First-principles data

Crystal	Symmetry	Case	Method	Remark	Result
the aqueous oxidation of the Si-H bond of SiHF2-H by H2O2	-	3 further explicit waters, etchant at 1 mol/L, multistep oxidation	LC-ωPBE-D3(BJ)/SMD//B3LYP-D4	this method missed its lab check	ΔG‡(25 °C, largest rise from reactants or any earlier minimum) 99.2 kJ mol⁻¹; common logarithm of the transition-state theory (TST) rate per bond per second in 1 molar etchant at 25 °C -4.6
polar orthorhombic hafnium oxide	Pca2_1	W at the Hf position, in its lowest form at each charge	DFT-HSE06	the supercell may bias an open shell's anisotropy; not checked against measurements	CTL (+1/0) referenced to the valence band edge, cell volume changed hydrostatically by -1.5% 3.478 eV; CTL (+1/0) referenced to the valence band edge, cell volume changed hydrostatically by +1.5% 3.401 eV; (+1/0) charge transition level above the VBM at -2% biaxial strain in the (001) plane 3.494 eV; (+1/0) charge transition level above the VBM at -1% strain under uniaxial stress along [100] 3.415 eV; (+1/0) charge transition level above the VBM at +1% strain under uniaxial stress along [100] 3.454 eV
gas-phase reaction SnH3Br → SnH3 + Br	-	-	a collision-limit estimate on ωB97M(2)//PBE0-D3(BJ)	not checked against measurements	upper-bound log10 k(p→∞) at 200 °C, with k in s⁻¹ -20.6; upper-bound log10 k(p→∞) at 300 °C, with k in s⁻¹ -14.2; upper-bound log10 k(p→∞) at 400 °C, with k in s⁻¹ -9.7
clean GaAs(110) surface	-	etch step HF(g) → F (on 1 Ga) + H (on 1 As) (HF splitting its H-F bond, starting over Ga and As), 1.35 nm² cell	r2SCAN+rVV10	charges from the smooth valence density	Bader effective charge of the reacting Ga atom at the reaction's saddle point 0.94 e; Bader effective charge of the reacting As atom at the reaction's saddle point -0.61 e; Bader effective charge of the reacting F atom at the reaction's saddle point -0.73 e; Bader effective charge of the reacting H atom at the reaction's saddle point 0.31 e
amorphous InGaZnO4 of low density (5.24 g/cm³)	-	12 O atoms (those within 4 Å of the defect) at an O vacancy holding one H (charge -1; as H on metal; the missing O was bonded to 2 Ga and 1 Zn; nearest metals Ga at 1.8 Å, Ga at 1.9 Å, Zn at 2.4 Å, Zn at 3.1 Å and Zn at 3.3 Å)	DFT-r2SCAN	not checked against measurements; a learned potential made the glass; metals trap two of the electrons, and in HSE06 such forms are almost never as stable as charge +1; without the cell's charged background, about 0.2 eV higher per unit of positive charge	mean O 1s binding energy shift in the initial-state approximation, relative to the same atoms without the defect 0.24 eV
WSi2 (C11b), (213) twin boundary	-	-	RPBE	not checked against measurements	work of separation, W_sep 3.68 J/m2
Si(100)-(2×1), with one OH and one H on each dimer, and every OH on the same side of the row	-	C atom (bonded to 3 H and Al; one of 2 alike) of intact adsorbed AlMe2(OiPr), coverage 0.85 per nm²	HSE06 ΔSCF on r2SCAN+rVV10 geometries	its lab check passed, but had no case like this	C 1s BE (vs. E_vac of the adsorbate-free surface, one-point calibration to experiment) 287.19 eV
Gd-doped polar orthorhombic Hf0.5Zr0.5O2 (Pca2₁) with Gd on 6.25% of cation sites and charge-compensating vacancies on 1.56% of O sites	-	clamped to the polar phase's (111) plane at -2% biaxial strain, in its own lowest orientation, one quasi-random Hf15Zr15Gd2O63 cell	r2SCAN+rVV10	not checked against measurements	shortest pseudocubic lattice parameter 5.036 Å; intermediate pseudocubic lattice constant 5.065 Å; max(a_pc, b_pc, c_pc) 5.218 Å